{"compound": "low-density a-InGaZnO₄ (ρ = 5.24 g/cm³)", "system": "O atom (bonded to 2 In and 1 Ga; 2.81 Å from the defect) at an O vacancy (charge +2; the missing O was bonded to 2 Ga and 1 Zn; nearest metals Zn at 2.3 Å, Ga at 2.5 Å, Ga at 2.7 Å, In at 3.3 Å and Ga at 3.8 Å)", "method": "HSE06 on r²SCAN geometries", "remark": "such values missed their lab check; a learned potential made the glass; includes a lasting rearrangement of the glass; the sign means little, as η is near 1", "¹⁷O C_Q [MHz]": 3.23}